{"formula": "Na₅V₃F₁₄", "sg": "Cccm", "xc": "r²SCAN+U", "nearest neighbours (V–F) [Å]": 1.91, "nearest neighbours (Na–F) [Å]": 2.24}